DFT results

Compound	Space group	Theory	Magnetic moment per atom [Bohr magnetons per atom]
triclinic TaPt2B	P-1	DFT-r2SCAN	0.00
trigonal Cu3Ni2W2S11	P3	r2SCAN+rVV10	0.00
orthorhombic BiAuSc2O6	Cmmm	r2SCAN+rVV10	0.00
Al2CO5	P2	r2SCAN+rVV10	0.00